formula	system	theory	remark	result
B-Nb2O5	niobium-site lead (Pb_Nb), with the pure elements as reservoirs	rev-vdW-DF2 with HSE06 band edges	not checked against measurements	E_form (EF at midgap) 7.72 eV; equilibrium charge state for a mid-gap Fermi level -1 e
Co(CO)3(NO) adsorbate on the CoSi(100) slab with mixed Co–Si termination and a pre-existing I adlayer of 4.3 atoms/nm²	1.17 nm² cell	optB88-vdW//rev-vdW-DF2	the same calculation in rev-vdW-DF2 missed its lab check on clean surfaces; the surface itself rearranges; an adsorbed state may be short-lived; a pose with a barely broken bond is lower; it may split as it lands	ΔE_ads relative to the clean surface (positive = weaker adsorption) 0.10 eV